{"formula": "Be dopant in GaN", "xc": "HSE06 multiphonon capture (equal parabolas, linear coupling) plus radiative capture", "log10 of the hole capture coefficient [cm³/s]": -4.23}
{"formula": "C–Si center in Al18Ga18N36", "xc": "HSE06 multiphonon capture (equal parabolas, linear coupling) plus radiative capture", "log10 of the hole capture coefficient [cm³/s]": -6.52}
{"formula": "C dopant in Al21Ga9In6N36", "xc": "HSE06 multiphonon capture (equal parabolas, linear coupling) plus radiative capture", "log10 of the hole capture coefficient [cm³/s]": -10.2}
{"formula": "P dopant in Al4Ga32N36", "xc": "HSE06 multiphonon capture (equal parabolas, linear coupling) plus radiative capture", "log10 of the hole capture coefficient [cm³/s]": -5.65}